First-principles data

At the r2SCAN molecular dynamics level, the antimony recoil atom in antimony(III) telluride (Sb$_2$Te$_3$) (Bi2Te3-type, 6 Te nearest neighbours, 140 atoms, 0 K, lattice fixed at r2SCAN+rVV10, PKA launched about 3° off [000-1], 49° away from a bonded neighbour, passing 2.3 Å from the Sb atom lying 4.0 Å ahead, one run with an 5.76 eV PKA) (remark: an atom ends near the limit at which its site counts as vacant) shows a final N$_{vac}$(Sb) of 1 and a final N$_{vac}$(Te) of 0.00.